{"formula": "tetragonal Pt₂NbAl", "sg": "P4/mmm, tetragonal", "xc": "r2SCAN", "remark": "metallic, and in good metals electrons carry most of the heat", "κe (Wiedemann–Franz, 300 K) [W m-1 K-1]": 38, "B/G": 2.86, "longitudinal elastic wave velocity (vl) [km s⁻¹]": 4.90, "sound velocity vT (shear mode) [km s⁻¹]": 2.39, "mean sound velocity vm [km s⁻¹]": 2.69, "Debye temperature (ΘD) [K]": 323, "minimum lattice thermal conductivity κ_min [W m-1 K-1]": 0.88}
{"formula": "Ta2V3Fe", "sg": "R-3m", "xc": "r2SCAN", "V–Fe nearest-neighbor distance [angstrom]": 2.47, "Ta–V nearest-neighbor distance [angstrom]": 2.88}
{"formula": "cubic MgFeRhPd", "sg": "F-43m, cubic", "xc": "r2SCAN", "mean net atomic charge of Mg from Bader analysis [e]": 1.59, "mean net atomic charge of Fe from Bader analysis [e]": 0.60, "mean net atomic charge of Rh from Bader analysis [e]": -1.13, "mean net atomic charge of Pd from Bader analysis [e]": -1.06}
{"formula": "tetragonal CrMnNi₆", "sg": "P4/mmm, tetragonal", "xc": "r2SCAN", "Cr–Ni nearest-neighbor distance [angstrom]": 2.49, "distance between nearest nickel atoms [angstrom]": 2.49, "Mn–Ni nearest-neighbor distance [angstrom]": 2.50}
{"formula": "rhombohedral PtBr₃ (platinum(III) bromide)", "sg": "R-3, rhombohedral", "xc": "r²SCAN+rVV10 shifted to the HSE06 gap", "calculated absorption onset relative to the band gap [eV]": 0.01, "optical absorption edge at 10 μm⁻¹ (direct transitions only) [eV]": 1.83, "direct optical absorption coefficient α at λ = 589 nm [per μm]": 28, "photovoltaic efficiency limit of a 0.5 μm film from direct optical transitions [%]": 27.4}
{"formula": "monoclinic CaZn₂(AsO₄)₂·4H₂O", "sg": "Pc, monoclinic", "xc": "HSE06", "calculated bandgap energy [eV]": 5.32}
{"formula": "monoclinic BPN₃H₉", "sg": "P2₁/c, monoclinic", "xc": "r²SCAN+rVV10", "elastic constant C44 [GPa]": 4.4, "elastic constant C55 [GPa]": 5.0, "elastic constant C66 [GPa]": 3.8, "elastic constant C15 [GPa]": 2.1, "elastic constant C25 [GPa]": -1.4, "elastic constant C35 [GPa]": -4.5}
{"formula": "KEu(NH2)4", "sg": "C2/c", "xc": "r2SCAN", "electron DOS mass mde [m0]": 5.5, "conduction-band effective DOS at room temperature [per cm³]": 3.2e+20, "CB1–CB2 separation within the CBM spin channel [eV]": 0.02, "opposite-spin CB edge relative to the overall CB minimum [eV]": 2.40, "mh* [m0]": 10, "m*_DOS,h [m0]": 5.5}